## mono-H-terminated Si(100)-(2×1) (one H bonded to each dimer atom), etch step (*Si)Si(OH)3 + H2O(g) + H2O(g) → *SiH + H2O(g) + Si(OH)4(g) (H2O breaking the last Si-Si back bond, with a second H2O as the proton's relay; once the site has reacted with 2 H2O), 1.18 nm² cell
transition-state theory on ωB97M-V//r2SCAN+rVV10 with a CCSD(T) cluster correction results
remark: r2SCAN+rVV10 missed its lab check on barriers; a higher saddle may lie on the way; the saddle may be that of another motion
base-10 logarithm of the forward rate constant in s⁻¹ at 25 °C, with the adsorbed state as the initial state: -10.1
base-10 logarithm of the forward rate constant in s⁻¹ at 250 °C, with the adsorbed state as the initial state: -0.5
base-10 logarithm of the forward rate constant in s⁻¹ at 600 °C, with the adsorbed state as the initial state: 4.6